First-principles data

Formula; System; Method; Remark; Result
α-cristobalite SiO2(101) terminated by 4.9 non-geminal single silanol groups per nm²; "reaction O-SiH(NMe2)2* → O-SiH2(NMe2)* + MeN=CH2 (β-hydride elimination; following O-H* + SiH(NMe2)3 → O-SiH(NMe2)2* + HNMe2; the grafted Si is bonded to one O of the surface), surface cell area 1.63 nm²"; HSE06-D3(BJ)//r2SCAN+rVV10; "not checked against measurements; a lower path may exist"; "activation barrier 3.12 eV; reverse barrier (from the adsorbed products) 1.47 eV"
Si(100)-(2×1), with one H on each dimer atom; reaction Si-H* + MoCl5 → Si-MoCl4* + HCl (ligand exchange on a hydrogen-ended surface), 1.18 nm² cell; r2SCAN+rVV10; not checked against measurements; "activation barrier (from the adsorbed state) 0.74 eV; transition-state energy (relative to the separated reactants) 0.02 eV; reverse barrier (from the adsorbed products) 0.48 eV; overall barrier (largest rise from any state to a later one, desorption included) 0.74 eV"